First-principles data

Formula	System	Theory	Remark	Reaction free energy at 25 °C [kJ/mol]
conversion of CH3C(O)OOH and Ge(GeH3)2(OGeH3)2 to CH3COOH and Ge(GeH3)(OGeH3)3 in an aqueous medium	1 M undissociated species in pure water, implicit solvent only	r2SCAN-D4/SMD//B3LYP-D4	checked against only a few measurements	-365.3